Computed values

Q: What does r2SCAN give for Ba3Bi2O6 (I4/mmm)?
A: The conduction-band effective mass parallel to the ab plane is 0.43 mₑ and the electron effective mass me* along the c direction is 14 mₑ.